* bare α-Al2O3(0001), surface Al atom (bonded to 5 O; 1.6 Å below the adsorbate-free surface's top heavy atom) beside reacted WF6 (split into F4W (on Al and O) and 2 × F (on Al)), coverage 0.73 per nm²: r2SCAN on r2SCAN+rVV10 geometries (remark: other products may be lower) Bader charge of Al (ground state) 2.50 e, Bader charge of Al (with the core hole, counting its charge) 2.94 e